β-silicon nitride [P6₃/m], point defect B_N, site 2c at 1/3 2/3 0.25
functional: r2SCAN with HSE06 band edges
(2+/1+) thermodynamic transition level above the valence band edge: 0.38 eV
(2+/1+) thermodynamic transition level below the conduction band edge: 5.39 eV
(1+/0) thermodynamic transition level above the valence band edge: 0.99 eV
(1+/0) thermodynamic transition level below the conduction band edge: 4.78 eV
(0/1−) thermodynamic transition level above the valence band edge: 3.58 eV
(0/1−) thermodynamic transition level below the conduction band edge: 2.19 eV

Zn₂SnSiN₄ [Pmn2₁], point defect Hᵢ
functional: HSE06
(1+/0) thermodynamic transition level above the valence band edge: 2.52 eV
(1+/0) thermodynamic transition level below the conduction band edge: 0.03 eV

LiTlS [P4/nmm], point defect Ni_Li
functional: HSE06
(1+/0) thermodynamic transition level above the valence band edge: 1.22 eV
(1+/0) thermodynamic transition level below the conduction band edge: 0.29 eV

Ag₃P₁₁ [Cm], point defect O_P, site 2a at 0.81 0 0.04
functional: DD-RSH-CAM
(1+/1−) thermodynamic transition level above the valence band edge: 0.93 eV
(1+/1−) thermodynamic transition level below the conduction band edge: 0.54 eV

Na₂Sb₄O₇ [C2/c], point defect N_O, site 8f at 0.21 0.32 0.04
functional: HSE06
(2+/1+) thermodynamic transition level above the valence band edge: 0.82 eV
(2+/1+) thermodynamic transition level below the conduction band edge: 3.22 eV
(1+/0) thermodynamic transition level above the valence band edge: 1.12 eV
(1+/0) thermodynamic transition level below the conduction band edge: 2.92 eV
(0/1−) thermodynamic transition level above the valence band edge: 1.13 eV
(0/1−) thermodynamic transition level below the conduction band edge: 2.91 eV

lanthanum sesquisulfide (La₂S₃) [Pnma], point defect O_S, site 4c at 0.01 0.25 0.39
functional: HSE06
(1+/0) thermodynamic transition level above the valence band edge: 0.18 eV
(1+/0) thermodynamic transition level below the conduction band edge: 1.55 eV

zinc-blende ZnSe, V_Zn–V_Zn
functional: r2SCAN
remark: v_Zn–v_Zn(0) can rearrange into a lower defect; the host may rearrange around v_Zn–v_Zn(0); v_Zn–v_Zn can rearrange into a lower defect
(0/2−) thermodynamic transition level above the valence band edge: 0.53 eV

CuMg₂GaSe₄ [I-42m], point defect Cu_Mg
functional: DD-RSH-CAM
(1+/0) thermodynamic transition level above the valence band edge: 0.83 eV
(1+/0) thermodynamic transition level below the conduction band edge: 2.21 eV
(0/1−) thermodynamic transition level above the valence band edge: 1.79 eV
(0/1−) thermodynamic transition level below the conduction band edge: 1.25 eV

gallium sesquisulfide (Ga₂S₃) [Imm2], point defect Mg_Ga
functional: HSE06
remark: further charges may be stable
(1+/1−) thermodynamic transition level above the valence band edge: 0.60 eV
(1+/1−) thermodynamic transition level below the conduction band edge: 1.98 eV

ordered Mg₀.₅Zn₀.₅Se [Pmn2₁], point defect Li_Zn
functional: r2SCAN+rVV10 with HSE06 band edges
remark: further charges may be stable
(0/1−) thermodynamic transition level above the valence band edge: 0.59 eV
(0/1−) thermodynamic transition level below the conduction band edge: 2.39 eV

smithsonite (zinc carbonate) [R-3c], point defect V_Zn
functional: HSE06
remark: further charges may be stable
(1−/2−) thermodynamic transition level above the valence band edge: 0.89 eV
(1−/2−) thermodynamic transition level below the conduction band edge: 4.93 eV

monoclinic bismuth titanate, point defect V_O, site 2a at 0.57 0.46 0.67
functional: DD-RSH-CAM
remark: further charges may be stable
(2+/0) thermodynamic transition level above the valence band edge: 3.38 eV
(2+/0) thermodynamic transition level below the conduction band edge: 1.02 eV

AgZn₂GaSe₄ [I-42m], point defect Si_Ga
functional: HSE06
(1+/0) thermodynamic transition level above the valence band edge: 1.82 eV
(1+/0) thermodynamic transition level below the conduction band edge: 0.02 eV

Sr₂InTaO₆ [P2₁/c], point defect Pr_Sr
functional: r2SCAN with HSE06 band edges
remark: 4f levels left out
(1+/0) thermodynamic transition level above the valence band edge: 5.08 eV
(1+/0) thermodynamic transition level below the conduction band edge: 0.77 eV

ordered ZnTe₀.₂₅Se₀.₇₅ [P-43m], point defect Te_Zn
functional: DD-RSH-CAM
(2+/1+) thermodynamic transition level above the valence band edge: 0.60 eV
(2+/1+) thermodynamic transition level below the conduction band edge: 2.01 eV
(1+/0) thermodynamic transition level above the valence band edge: 0.93 eV
(1+/0) thermodynamic transition level below the conduction band edge: 1.68 eV
(0/1−) thermodynamic transition level above the valence band edge: 2.05 eV
(0/1−) thermodynamic transition level below the conduction band edge: 0.56 eV

Cs3Pr2PmS6 [C2/m], Pm on Pr's site
functional: DD-RSH-CAM
remark: 4f levels left out
(2+/0) thermodynamic transition level above the valence band edge: 0.77 eV
(2+/0) thermodynamic transition level below the conduction band edge: 2.94 eV

beta-gallium(II) selenide, point defect F_Se
functional: HSE06
(1+/0) thermodynamic transition level above the valence band edge: 0.88 eV
(1+/0) thermodynamic transition level below the conduction band edge: 1.00 eV
(0/1−) thermodynamic transition level above the valence band edge: 0.94 eV
(0/1−) thermodynamic transition level below the conduction band edge: 0.94 eV

MgCdO2 [R3m], Pm on Cd's site
functional: HSE06
remark: 4f levels left out
(1+/0) thermodynamic transition level above the valence band edge: 2.11 eV
(1+/0) thermodynamic transition level below the conduction band edge: 0.06 eV

MgGa₂GeN₄ [I-42m], point defect C_N
functional: r2SCAN with HSE06 band edges
(1+/0) thermodynamic transition level above the valence band edge: 0.20 eV
(1+/0) thermodynamic transition level below the conduction band edge: 3.22 eV
(0/1−) thermodynamic transition level above the valence band edge: 1.81 eV
(0/1−) thermodynamic transition level below the conduction band edge: 1.61 eV

Al5As3S3 [Pmm2], Mg on Al's site, site 2g at 0 0.35 0.03
functional: r2SCAN with HSE06 band edges
remark: further charges may be stable
(0/1−) thermodynamic transition level above the valence band edge: 0.71 eV
(0/1−) thermodynamic transition level below the conduction band edge: 1.59 eV

Cd(CH₄N₂S)₂(SCN)₂·2H₂O [P-1], point defect V_N, site 2i at 0.31 0.15 0.08
functional: r2SCAN+rVV10 with HSE06 band edges
(1+/0) thermodynamic transition level above the valence band edge: 2.40 eV
(1+/0) thermodynamic transition level below the conduction band edge: 2.33 eV
(0/1−) thermodynamic transition level above the valence band edge: 2.69 eV
(0/1−) thermodynamic transition level below the conduction band edge: 2.04 eV
(1−/2−) thermodynamic transition level above the valence band edge: 3.30 eV
(1−/2−) thermodynamic transition level below the conduction band edge: 1.43 eV

stannite CuZn₂InS₄, point defect Al_Zn
functional: HSE06
(1+/0) thermodynamic transition level above the valence band edge: 2.01 eV
(1+/0) thermodynamic transition level below the conduction band edge: 0.03 eV

lanthanum disilicate (La₂Si₂O₇) [P1], point defect V_La, site 1a at 0.06 0.53 0.48
functional: r2SCAN with HSE06 band edges
(1+/0) thermodynamic transition level above the valence band edge: 0.99 eV
(1+/0) thermodynamic transition level below the conduction band edge: 5.17 eV
(2−/3−) thermodynamic transition level above the valence band edge: 1.96 eV
(2−/3−) thermodynamic transition level below the conduction band edge: 4.20 eV

TiS2 [R-3m], Cl on S's site
functional: r2SCAN+rVV10 with HSE06 band edges
(1+/0) thermodynamic transition level above the valence band edge: 0.65 eV
(1+/0) thermodynamic transition level below the conduction band edge: 0.00 eV